Simulation summary

1. ordered In0.5Ga0.25Al0.25Sb0.25As0.75 (P1): HSE06 hybrid DFT formation energy -0.4 eV per atom
2. Mg2ZrPd (P4/mmm): WC density of states within about 0.2 eV of the Fermi level 0.895 states/eV per atom
3. Cu2SiSe3 (Imm2), under an applied pressure of 1 GPa: HSE06 hybrid DFT (remark: doubtful) calculated smallest direct gap 0.686 eV
4. ZnInAsSe (R3m): r2SCAN meta-GGA volume 26 Å³ per atom
5. RbNa2H3 (Immm): r2SCAN0 volume 18 Å³ per atom
6. Ta3ZrW2 (P4/mmm): EAM (force field) (remark: without LO-TO splitting) highest zone-center phonon frequency 191 cm⁻¹
7. Na2LiLu3S6 (C2/m): GGA-PBEsol formation energy -1.9 eV per atom
8. rhombohedral arsenic telluride, under biaxial strain of -1.6% in the (0001) plane: BEEF-vdW lowest optical phonon at the zone centre (negative if imaginary) 24.06 cm⁻¹
9. MgWO4 (magnesium tungstate) (Cmcm): DFT-LDA (remark: doubtful) mean electron effective mass 4.39 electron masses
10. SrTiIr (P4/nmm): SCAN calculated band gap 0.0 eV
11. ordered Mg0.25Zn0.75Se0.5Te0.5 (Amm2): vdW-DF3-opt1 volume 26 Å³ per atom
12. TiSi4TaC6 (P3m1), +2.4% (10-10) biaxial strain, out-of-plane dimension fixed: GGA-PBEsol energy relative to the unstrained cell 19.47 meV/atom, mean in-plane stress, positive in tension 10.91 GPa
13. theta-alumina, uniaxial strain ε = -0.5% along [010]: M05-2X calculated smallest direct gap 10.59 eV [experiment: unstrained Al2O3 (α, R-3c): band gap = 8.8 eV (300 K)]
14. Ir4Cd4AlB (C2/m): GGA-PBEsol elastic Debye temperature 278.0 K
15. MgIn2P2 (P63/mmc): PET-OMat-S (machine-learned potential) formation energy -0.3 eV per atom
16. YZrCu2 (Fm-3m): r2SCAN+D3(BJ)-ATM formation energy -0.1 eV per atom